Calculated properties

When an adsorbed Al monomer on compressively strained Au(111) (3%, biaxial) is calculated with transition-state theory on RPBE with r²SCAN+rVV10's prefactor (remark: not checked against measurements; only a scale, as the barrier is under 3 kT), the rate per path of hopping in the easiest direction (25 °C) is 3.1e+11 s⁻¹, the rate per path of hopping in the easiest direction (100 °C) is 5.1e+11 s⁻¹, the rate per path of hopping in the easiest direction (250 °C) is 8.9e+11 s⁻¹ and the rate per path of hopping in the easiest direction (400 °C) is 1.2e+12 s⁻¹.

We ran transition-state theory on RPBE with r²SCAN+rVV10's prefactor on a lone Ag atom adsorbed on Cu(110) with both in-plane lattice constants expanded by 1.5% (remark: not checked against measurements) and found that its rate per path of hopping in the easiest direction (25 °C) is 2.4e+08 s⁻¹, its rate per path of hopping in the easiest direction (100 °C) is 1.4e+09 s⁻¹, its rate per path of hopping in the easiest direction (250 °C) is 1.1e+10 s⁻¹ and its rate per path of hopping in the easiest direction (400 °C) is 3.3e+10 s⁻¹.

When a lone N ad-atom on Ag(100) is calculated with transition-state theory on PBEsol with r²SCAN+rVV10's prefactor (remark: the same calculation in r2SCAN+rVV10 missed its lab check on barriers), the rate per path of hopping in the easiest direction (25 °C) is 1.3e-06 s⁻¹, the rate per path of hopping in the easiest direction (100 °C) is 0.0073 s⁻¹, the rate per path of hopping in the easiest direction (250 °C) is 130 s⁻¹ and the rate per path of hopping in the easiest direction (400 °C) is 31000 s⁻¹.

We ran transition-state theory on RPBE on a lone Ir atom adsorbed on Al(111) with both in-plane lattice constants expanded by 1.5% (remark: not checked against measurements; the adatom is metastable, as it's lower once it enters or rearranges the surface; it's partly embedded in the top layer; the prefactor is assumed, and may be tenfold off) and found that its rate per path of hopping in the easiest direction (25 °C) is 7.2e+07 s⁻¹, its rate per path of hopping in the easiest direction (100 °C) is 8.9e+08 s⁻¹, its rate per path of hopping in the easiest direction (250 °C) is 1.7e+10 s⁻¹ and its rate per path of hopping in the easiest direction (400 °C) is 9.1e+10 s⁻¹.

We ran transition-state theory on PBEsol on a single In adatom on Rh(110) (remark: the same calculation in r2SCAN+rVV10 missed its lab check on barriers) and found that its rate per path of hopping in the easiest direction (25 °C) is 1.5e+06 s⁻¹, its rate per path of hopping in the easiest direction (100 °C) is 2.5e+07 s⁻¹, its rate per path of hopping in the easiest direction (250 °C) is 6e+08 s⁻¹ and its rate per path of hopping in the easiest direction (400 °C) is 3.5e+09 s⁻¹.